Relaxed structures from a DFT study of the As vacancy at the Ga core of the Frank partial of vacancy type in GaAs (F-43m)

They can include metastable forms and reference structures, such as a clean host or a free molecule. Learned potentials proposed many of the starting structures, and made any amorphous part.

The defect in the dipole's cell (As307Ga308, charge -3), relaxed in r2SCAN:
615
Lattice="21.3215 -21.2769 -1.8854 20.0624 21.2769 1.9412 0 0 16.0337" pbc="T T T"
As 32.89 -7.263 -0.174
As 23.955 -11.871 0.049
Ga 26.275 -11.034 0.024
As 26.279 -8.577 0.032
Ga 28.536 -7.607 -0.018
Ga 7.854 -6.638 0.044
Ga 35.168 -6.184 -0.01
As 7.907 -4.167 0.031
Ga 30.773 -4.128 0.018
As 35.277 -3.656 0.015
Ga 10.27 -3.609 -0.033
Ga 3.345 -2.955 0.031
As 3.495 -0.47 0.042
As 19.107 -18.331 0.101
Ga 21.485 -17.574 0.099
As 21.573 -15.11 0.075
Ga 23.928 -14.333 0.06
Ga 16.933 -14.089 0.081
As 16.991 -11.622 0.072
Ga 19.337 -10.935 0.065
Ga 12.417 -10.394 0.08
As 19.372 -8.485 0.063
As 12.435 -7.938 0.09
Ga 21.698 -7.739 0.054
Ga 14.805 -7.38 0.059
As 21.721 -5.295 0.058
As 28.546 -5.177 0.057
As 14.843 -4.949 0.06
Ga 24.029 -4.514 0.055
Ga 17.192 -4.319 0.065
Ga 37.627 -2.838 0.073
As 24.172 -2.084 0.06
As 17.25 -1.901 0.083
Ga 19.572 -1.172 0.06
Ga 26.498 -1.246 0.065
Ga 12.699 -0.589 0.089
As 37.739 -0.335 0.06
As 12.6 1.742 0.859
Ga 9.466 7.592 1.774
As 9.513 10.048 1.838
Ga 11.611 11.496 1.83
Ga 31.844 0.951 1.94
As 7.351 6.186 1.93
As 14.088 7.663 1.917
As 16.292 11.038 1.943
Ga 27.453 -14.283 2.028
As 27.466 -11.785 2.033
Ga 29.682 -10.613 1.987
As 29.755 -8.154 2.017
Ga 25.141 -7.765 2.041
Ga 31.888 -6.743 1.988
As 4.5 -3.835 2.033
Ga 6.886 -3.161 2.033
Ga 34.073 -2.907 2.039
Ga 23.006 -1.259 2.042
As 7.17 -0.648 2.021
As 34.088 -0.277 2.026
Ga 4.809 0.321 2.021
As 23.007 1.173 2.045
Ga 25.337 1.919 2.035
As 4.962 2.821 2.008
As 32.15 3.461 2.016
Ga 7.37 3.617 2.012
Ga 34.523 4.051 2.04
As 25.314 4.337 2.026
As 18.539 4.527 2.036
Ga 27.666 4.898 2.015
Ga 20.832 5.299 2.02
As 34.639 6.539 2.022
As 27.723 7.343 2.007
As 20.843 7.741 1.986
Ga 30.095 7.872 2.019
Ga 23.16 8.472 1.993
Ga 16.332 8.598 1.956
As 30.112 10.331 2.005
As 23.18 10.919 1.979
Ga 25.521 11.597 1.988
Ga 18.598 11.873 1.959
As 25.553 14.049 1.977
As 18.624 14.329 1.951
Ga 20.963 15.107 1.965
As 21.039 17.568 1.961
As 22.676 -18.404 2.106
Ga 17.922 -17.487 2.101
As 25.111 -15.144 2.066
As 18.049 -15.006 2.084
Ga 20.408 -14.273 2.079
As 20.464 -11.809 2.069
As 13.529 -11.33 2.075
Ga 22.801 -11.04 2.056
Ga 15.882 -10.711 2.075
As 22.828 -8.585 2.056
As 15.91 -8.259 2.074
As 8.947 -7.563 2.056
Ga 18.258 -7.615 2.067
Ga 11.295 -6.956 2.063
As 25.153 -5.321 2.056
As 18.29 -5.18 2.07
As 11.316 -4.472 2.068
Ga 20.609 -4.448 2.061
Ga 27.422 -4.39 2.08
Ga 13.725 -4.107 2.064
As 20.688 -2.012 2.058
As 27.664 -1.98 2.137
As 13.699 -1.713 2.068
Ga 16.078 -1.07 2.07
Ga 38.96 0.461 2.059
As 16.258 1.322 2.083
Ga 18.529 2.096 2.054
Ga 13.993 5.272 2.124
As 31.889 -4.218 2.164
As 11.568 4.758 2.53
As 12.744 1.506 3.376
As 10.841 6.899 3.648
As 12.829 10.786 3.848
Ga 29.516 -1.697 3.898
Ga 12.866 8.341 3.865
Ga 15.087 11.811 3.924
As 15.085 14.289 3.886
Ga 17.422 15.14 3.937
Ga 26.27 -11.035 4.041
As 26.278 -8.58 4.046
As 12.431 -7.931 4.044
Ga 28.522 -7.592 4.029
As 33.059 -7.449 4
Ga 35.262 -6.244 4.037
Ga 3.347 -2.96 4.03
Ga 19.543 -1.164 4.042
As 3.502 -0.475 4.002
Ga 1.162 0.398 4
As 30.55 0.482 4.012
Ga 35.344 0.513 4.037
Ga 21.871 2.012 4.043
Ga 15.043 2.116 4.02
As 8.552 2.619 4.039
As 35.608 3.052 4.04
Ga 3.742 3.656 3.995
As 21.918 4.45 4.032
Ga 31.117 4.447 4.039
Ga 24.232 5.178 4.039
Ga 17.436 5.352 4.039
As 31.196 6.92 4.022
Ga 33.555 7.483 4.028
As 24.269 7.613 4
As 17.435 7.785 3.978
Ga 26.611 8.26 3.989
Ga 19.733 8.587 3.992
As 26.634 10.7 3.987
As 19.739 11.037 3.968
Ga 29.004 11.251 4.006
Ga 22.067 11.794 3.98
As 22.111 14.253 3.97
Ga 24.464 14.967 3.982
As 17.504 17.608 3.957
Ga 19.865 18.399 3.965
As 19.976 20.877 3.956
As 19.098 -18.341 4.108
Ga 21.482 -17.58 4.109
As 21.57 -15.116 4.085
Ga 23.927 -14.337 4.073
Ga 16.922 -14.108 4.085
As 23.952 -11.874 4.061
As 16.983 -11.64 4.076
Ga 19.329 -10.948 4.073
Ga 12.417 -10.387 4.061
As 19.364 -8.499 4.07
Ga 21.69 -7.754 4.062
Ga 14.796 -7.366 4.082
Ga 7.847 -6.632 4.059
As 21.702 -5.313 4.065
As 28.518 -5.202 4.074
As 14.828 -4.929 4.091
Ga 24.007 -4.542 4.061
Ga 17.18 -4.32 4.073
As 7.894 -4.158 4.062
As 35.281 -3.719 4.057
Ga 37.633 -2.844 4.073
As 24.047 -2.113 4.081
As 17.229 -1.901 4.056
Ga 26.337 -1.315 4.078
Ga 12.704 -0.778 4.128
As 37.709 -0.345 4.057
Ga 8.244 0.119 4.145
As 26.388 1.09 4.064
As 19.563 1.268 4.085
As 28.729 4.078 4.051
As 15.174 4.508 4.078
Ga 30.546 -3.843 4.16
Ga 10.261 -3.634 4.174
Ga 11.027 3.101 4.241
As 10.348 -1.216 4.813
Ga 28.611 1.772 4.807
Ga 9.555 7.344 5.776
As 9.591 9.884 5.812
Ga 29.718 -10.67 5.948
As 7.345 6.152 5.893
As 13.974 7.552 5.897
As 16.256 10.998 5.932
Ga 11.678 11.334 5.899
As 18.602 14.312 5.944
Ga 27.489 -14.305 6.042
As 27.483 -11.804 6.031
As 29.778 -8.203 6.003
Ga 31.893 -6.771 6.015
As 4.466 -3.851 6.042
Ga 4.665 0.342 6.029
Ga 25.23 1.89 6.043
As 4.949 2.825 5.997
As 32.139 3.383 6.041
Ga 7.372 3.608 6.011
Ga 34.506 4.007 6.045
As 25.337 4.325 6.031
Ga 27.672 5.029 6.031
Ga 20.816 5.288 6.04
As 34.63 6.505 6.031
As 27.703 7.435 6.016
As 20.854 7.733 5.994
Ga 30.098 7.865 6.022
Ga 16.235 8.533 5.962
Ga 23.169 8.473 6.003
As 30.117 10.327 6.01
As 23.18 10.918 5.987
Ga 25.525 11.578 5.997
Ga 18.571 11.849 5.962
As 25.553 14.035 5.989
Ga 20.949 15.095 5.965
As 21.04 17.559 5.967
As 22.689 -18.402 6.114
Ga 17.917 -17.491 6.108
As 25.131 -15.145 6.072
As 18.045 -15.007 6.092
Ga 20.405 -14.273 6.086
As 20.464 -11.809 6.076
As 13.515 -11.313 6.076
Ga 22.801 -11.037 6.065
Ga 15.876 -10.728 6.078
As 22.833 -8.581 6.064
As 15.904 -8.283 6.074
Ga 25.149 -7.754 6.053
As 8.96 -7.57 6.059
Ga 18.247 -7.625 6.072
Ga 11.344 -7.085 6.076
As 25.151 -5.309 6.065
As 18.275 -5.191 6.076
As 11.402 -4.657 6.082
Ga 20.591 -4.459 6.066
Ga 27.418 -4.364 6.065
As 31.897 -4.269 6.132
Ga 13.738 -4.005 6.098
Ga 6.83 -3.163 6.063
Ga 34.073 -2.956 6.076
As 20.604 -2.025 6.065
As 27.741 -1.949 6.073
As 13.85 -1.561 6.136
Ga 22.906 -1.265 6.055
Ga 16.2 -1.029 6.083
As 6.922 -0.633 6.081
As 34.127 -0.343 6.06
Ga 38.948 0.452 6.066
Ga 31.906 0.824 6.055
As 22.936 1.165 6.052
As 16.059 1.373 6.127
Ga 18.395 2.111 6.077
As 18.511 4.539 6.065
Ga 13.89 5.099 6.05
As 12.114 3.437 6.371
As 10.379 -1.18 7.34
Ga 28.606 1.769 7.29
As 10.698 6.865 7.833
Ga 12.829 8.203 7.913
As 12.868 10.659 7.904
Ga 15.1 11.766 7.942
As 15.132 14.251 7.933
Ga 26.282 -11.035 8.041
As 26.291 -8.583 8.047
Ga 28.555 -7.628 8.035
As 33.084 -7.485 7.999
As 28.53 -5.228 8.038
As 7.908 -4.167 8.048
Ga 10.271 -3.609 7.984
Ga 3.348 -2.955 8.046
As 24.028 -2.11 8.035
Ga 26.31 -1.304 8.026
Ga 8.33 0.216 7.96
Ga 1.161 0.401 8.034
As 26.379 1.098 8.029
As 8.582 2.825 8.038
As 35.604 3.04 8.05
Ga 3.763 3.657 8.002
As 28.725 4.082 8.019
As 21.925 4.448 8.043
Ga 31.116 4.436 8.042
Ga 24.237 5.176 8.023
As 31.194 6.913 8.026
Ga 33.547 7.494 8.024
As 24.266 7.612 8.015
As 17.435 7.79 7.968
Ga 26.609 8.255 8.038
Ga 19.734 8.584 7.985
As 26.63 10.696 8.013
As 19.733 11.033 7.97
Ga 28.998 11.248 8.008
Ga 22.061 11.789 7.986
As 22.098 14.245 7.974
Ga 24.447 14.955 7.984
Ga 17.451 15.132 7.954
As 17.5 17.605 7.965
Ga 19.869 18.404 7.969
As 19.991 20.884 7.959
As 19.107 -18.335 8.108
Ga 21.486 -17.574 8.109
As 21.576 -15.111 8.088
Ga 23.932 -14.332 8.074
Ga 16.927 -14.097 8.093
As 23.96 -11.871 8.063
As 16.983 -11.63 8.085
Ga 19.329 -10.944 8.078
Ga 12.415 -10.396 8.094
As 19.358 -8.496 8.074
As 12.432 -7.94 8.105
Ga 21.681 -7.752 8.062
Ga 14.801 -7.383 8.074
Ga 7.853 -6.638 8.059
Ga 35.269 -6.256 8.056
As 21.694 -5.311 8.07
As 14.839 -4.952 8.076
Ga 23.997 -4.539 8.063
Ga 17.186 -4.322 8.085
Ga 30.571 -3.886 8.15
As 35.271 -3.735 8.096
Ga 37.625 -2.851 8.085
As 17.229 -1.903 8.108
Ga 19.543 -1.169 8.094
Ga 12.703 -0.591 8.109
As 3.498 -0.469 8.057
As 37.706 -0.35 8.074
As 30.539 0.471 8.091
Ga 35.336 0.497 8.088
As 19.569 1.263 8.055
Ga 21.876 2.01 8.063
Ga 10.73 4.362 8.141
As 15.107 4.53 8.096
Ga 17.386 5.358 8.071
Ga 29.529 -1.722 8.242
Ga 14.956 2.125 8.222
As 12.602 1.739 8.883
Ga 9.473 7.569 9.801
As 7.354 6.184 9.95
As 14.091 7.648 9.92
As 9.523 10.02 9.887
Ga 11.682 11.319 9.902
Ga 27.453 -14.285 10.047
Ga 29.682 -10.609 10.03
Ga 25.127 -7.766 10.043
Ga 31.962 -6.82 10.028
Ga 27.41 -4.375 10.009
As 4.5 -3.835 10.049
Ga 6.887 -3.162 10.05
As 27.637 -1.968 9.953
As 7.17 -0.649 10.036
Ga 4.81 0.321 10.036
As 4.965 2.822 10.024
Ga 7.372 3.615 10.028
Ga 34.515 4.039 10.041
As 25.312 4.34 10.044
Ga 20.829 5.301 10.044
As 34.632 6.529 10.027
As 27.722 7.34 10.027
As 20.838 7.743 10.006
Ga 30.094 7.867 10.022
Ga 23.157 8.472 10.015
Ga 16.329 8.594 9.971
As 30.11 10.327 10.013
As 23.177 10.919 9.996
As 16.292 11.036 9.96
Ga 25.518 11.597 10.005
Ga 18.6 11.869 9.974
As 25.551 14.049 9.993
As 18.628 14.325 9.964
Ga 20.966 15.104 9.978
As 21.044 17.565 9.976
As 22.675 -18.402 10.119
Ga 17.945 -17.462 10.107
As 25.111 -15.145 10.081
As 18.062 -14.987 10.097
Ga 20.418 -14.263 10.092
As 20.467 -11.802 10.08
As 27.467 -11.788 10.051
As 13.537 -11.318 10.087
Ga 22.801 -11.038 10.066
Ga 15.889 -10.702 10.089
As 22.818 -8.584 10.06
As 15.912 -8.252 10.089
As 29.767 -8.159 10.065
As 8.947 -7.562 10.071
Ga 18.261 -7.611 10.083
Ga 11.296 -6.956 10.08
As 25.148 -5.321 10.059
As 18.292 -5.176 10.089
As 11.317 -4.472 10.085
Ga 20.611 -4.447 10.082
Ga 13.727 -4.109 10.083
Ga 34.037 -2.994 10.131
As 20.68 -2.011 10.083
As 13.702 -1.715 10.092
Ga 22.995 -1.258 10.075
Ga 16.079 -1.065 10.101
As 34.081 -0.323 10.097
Ga 38.957 0.456 10.071
As 23.005 1.174 10.065
As 16.256 1.327 10.104
Ga 25.334 1.923 10.059
Ga 18.529 2.098 10.081
As 32.142 3.434 10.071
As 18.535 4.53 10.056
Ga 27.665 4.894 10.056
Ga 13.992 5.258 10.128
As 31.866 -4.336 10.175
Ga 31.851 0.911 10.157
As 11.569 4.741 10.531
As 12.746 1.502 11.399
As 10.846 6.869 11.675
Ga 12.888 8.268 11.899
As 12.884 10.691 11.913
Ga 26.247 -11.049 12.05
As 26.234 -8.597 12.047
Ga 28.449 -7.573 12.039
As 33.116 -7.529 12.035
As 28.478 -5.165 12.044
Ga 3.345 -2.959 12.045
Ga 26.481 -1.255 12.029
As 3.502 -0.474 12.015
Ga 1.162 0.4 12.012
Ga 35.405 0.589 12.048
Ga 15.043 2.121 12.042
As 35.637 3.108 12.037
Ga 3.742 3.656 12.011
As 31.202 6.963 12.031
Ga 33.567 7.498 12.037
As 24.271 7.61 12.018
As 17.43 7.787 11.998
Ga 26.613 8.26 12.009
Ga 19.729 8.588 12.012
As 26.633 10.701 12.004
As 19.737 11.038 11.988
Ga 29.004 11.252 12.016
Ga 15.108 11.791 11.963
Ga 22.065 11.794 11.999
As 15.134 14.271 11.962
As 22.11 14.253 11.988
Ga 24.462 14.967 11.999
Ga 17.452 15.138 11.964
As 17.507 17.606 11.97
Ga 19.867 18.401 11.973
As 19.977 20.88 11.963
As 19.102 -18.328 12.121
Ga 21.482 -17.58 12.124
As 21.568 -15.116 12.101
Ga 23.921 -14.344 12.088
Ga 16.952 -14.072 12.101
As 23.936 -11.882 12.073
As 17.001 -11.61 12.092
Ga 19.346 -10.928 12.088
Ga 12.424 -10.38 12.077
As 19.378 -8.48 12.085
As 12.438 -7.925 12.061
Ga 21.703 -7.737 12.074
Ga 14.804 -7.36 12.101
Ga 7.847 -6.633 12.076
Ga 35.259 -6.238 12.088
As 21.729 -5.294 12.081
As 14.835 -4.924 12.111
Ga 24.039 -4.517 12.072
Ga 17.188 -4.314 12.094
As 7.893 -4.159 12.079
As 35.278 -3.695 12.144
Ga 37.621 -2.849 12.079
As 24.161 -2.087 12.054
As 17.248 -1.895 12.085
Ga 19.57 -1.165 12.083
Ga 12.704 -0.782 12.148
As 37.732 -0.342 12.069
As 26.451 1.133 12.065
As 19.574 1.268 12.109
Ga 21.885 2.007 12.072
As 8.552 2.617 12.056
As 28.76 4.068 12.072
As 21.921 4.447 12.054
As 15.165 4.514 12.098
Ga 31.132 4.507 12.056
Ga 24.237 5.172 12.064
Ga 17.43 5.354 12.059
Ga 10.261 -3.635 12.192
Ga 8.242 0.118 12.161
As 30.579 0.32 12.187
Ga 11.029 3.099 12.256
Ga 30.798 -4.544 12.422
As 10.347 -1.217 12.83
Ga 28.703 1.752 12.83
Ga 31.55 -6.645 13.731
Ga 9.549 7.338 13.794
As 9.583 9.862 13.842
Ga 29.624 -10.73 13.947
As 7.339 6.144 13.914
As 13.98 7.539 13.95
Ga 11.699 11.291 13.924
As 27.427 -11.859 14.043
As 29.685 -8.306 13.984
Ga 30.091 -1.448 14.029
Ga 4.661 0.341 14.045
As 4.945 2.822 14.015
Ga 7.37 3.605 14.029
As 25.357 4.317 14.048
Ga 27.694 5.02 14.046
As 34.664 6.559 14.046
As 27.71 7.432 14.03
As 20.855 7.733 14.012
Ga 30.098 7.89 14.035
Ga 16.237 8.529 13.991
Ga 23.17 8.471 14.02
As 30.12 10.345 14.025
As 23.181 10.917 14.005
As 16.266 10.992 13.972
Ga 25.525 11.579 14.013
Ga 18.576 11.853 13.987
As 25.552 14.036 14.007
As 18.611 14.316 13.978
Ga 20.954 15.098 13.988
As 21.038 17.561 13.981
As 22.677 -18.409 14.133
Ga 17.947 -17.458 14.13
As 25.108 -15.167 14.091
As 18.062 -14.981 14.11
Ga 20.416 -14.26 14.104
Ga 27.458 -14.34 14.059
As 20.469 -11.798 14.094
As 13.529 -11.293 14.097
Ga 22.802 -11.032 14.082
Ga 15.89 -10.711 14.097
As 22.826 -8.578 14.081
As 15.919 -8.268 14.094
Ga 25.136 -7.759 14.066
As 8.962 -7.569 14.078
Ga 18.265 -7.612 14.091
Ga 11.347 -7.084 14.094
As 25.157 -5.314 14.086
As 18.296 -5.178 14.093
As 11.403 -4.656 14.1
Ga 20.617 -4.448 14.085
Ga 27.432 -4.396 14.077
Ga 13.74 -4.003 14.116
As 4.463 -3.849 14.059
Ga 6.828 -3.163 14.08
Ga 31.739 -3.16 14.102
Ga 34.065 -2.657 14.095
As 20.695 -2.016 14.086
As 27.638 -1.98 14.058
Ga 23.033 -1.273 14.076
Ga 16.203 -1.026 14.103
As 6.92 -0.633 14.098
As 34.234 -0.118 14.076
Ga 38.965 0.462 14.078
Ga 31.985 1.058 14.087
As 22.979 1.16 14.07
As 16.061 1.377 14.146
Ga 25.28 1.876 14.063
Ga 18.399 2.112 14.094
As 32.194 3.545 14.06
Ga 34.564 4.077 14.058
As 18.509 4.54 14.082
Ga 13.893 5.092 14.086
Ga 20.816 5.288 14.058
As 13.852 -1.56 14.155
As 12.105 3.442 14.393
Ga 28.719 1.761 15.32
As 10.376 -1.18 15.356
As 10.695 6.869 15.852
Ga 8.329 0.218 15.977
As 30.572 0.311 15.976
Ga 3.749 3.642 16.021
As 28.76 4.087 16.032
Ga 24.244 5.169 16.034
As 31.204 6.972 16.047
Ga 33.565 7.517 16.046
As 24.271 7.607 16.029
As 17.44 7.788 15.991
Ga 12.819 8.218 15.955
Ga 26.613 8.256 16.049
Ga 19.737 8.586 16.004
As 12.858 10.677 15.953
As 26.632 10.696 16.029
As 19.738 11.035 15.992
Ga 29 11.25 16.029
Ga 15.092 11.777 15.967
Ga 22.064 11.791 16.004
As 22.1 14.247 15.996
As 15.125 14.26 15.975
Ga 24.449 14.957 16.004
Ga 17.442 15.144 15.981
As 17.498 17.617 15.98
Ga 19.865 18.404 15.984
As 20 20.883 15.973
Ga 1.155 0.396 16.054
Ga 35.415 0.597 16.097
As 26.457 1.141 16.062
As 19.581 1.261 16.065
Ga 21.89 2.004 16.07
As 8.582 2.827 16.057
As 35.64 3.113 16.081
As 21.931 4.443 16.054
As 15.108 4.53 16.128
Ga 31.134 4.518 16.056
Ga 17.387 5.357 16.09
Ga 14.956 2.126 16.243
Ga 10.729 4.371 16.17
